Computed values

| formula | space group | system | functional | remark | CBM effective mass [m_0] |
|---|---|---|---|---|---|
| ordered Sn₀.₂₅Ge₀.₅Si₀.₂₅O₂ | C2, No. 5 | - | DFT (PBEsol) | - | 0.53 |
| YAl₂BN₄ | Pm, No. 6 | - | DFT (PBE) | - | 0.28 |
| cubic perovskite lead metastannate | - | - | DFT (PBE) | - | 0.22 |
| potassium chromium oxide (KCr₃O₈) | C2/m, No. 12 | +1% uniaxial strain along [001] | DFT (PBE) | - | 1.12 |
| B-tantalum pentoxide | - | at 4 GPa | r²SCAN+rVV10 | - | 1.62 |
| nickel orthotellurate (Ni₃TeO₆) | R3, No. 146 | -3% biaxial strain in the (0001) plane, other dimensions held | DFT (PBEsol) | doubtful: the gap is so narrow that the bands may be inverted | 0.47 |
| NaAuSe | Cmme | - | rev-vdW-DF2 | - | 0.53 |
| yttrium niobate (YNbO₄) | P-4m2, No. 115 | - | DFT (PBEsol) | doubtful | 0.60 |
| Na2TeCl3Br3 | R3m | - | DFT (PBE) | - | 0.49 |
| copper indium aluminum oxide (Cu₃In₂AlO₆) | C2/m, No. 12 | +3% uniaxial strain along [001] | PBEsol+D3 | - | 0.48 |
| cesium indium niobium bromide (Cs₄InNbBr₁₂) | R-3m, No. 166 | +0.8% uniaxial strain along [11-20] | DFT (PBEsol) | doubtful | 2.46 |
| barium hafnium tin oxide (Ba₃HfSn₂O₉) | P4/mmm, No. 123 | +1% uniaxial strain along [110], other dimensions held | DFT (PBEsol) | - | 0.25 |
| ordered Sc₀.₈Ga₀.₂N | Immm, No. 71 | - | DFT (PBEsol) | - | 0.27 |
| ordered LiGa₀.₅Al₀.₅O₂ | C2/m, No. 12 | +2% biaxial strain in the (001) plane | PBE+D3 | - | 0.45 |
| 2H-copper scandium oxide | P6₃/mmc, No. 194 | -1% biaxial strain in the (0001) plane | DFT (PBE) | - | 1.11 |
| Ge₆SSe₂Te₃ | C2/m, No. 12 | at 1.5 GPa | DFT (PBE) | doubtful: the gap is so narrow that the bands may be inverted | 0.09 |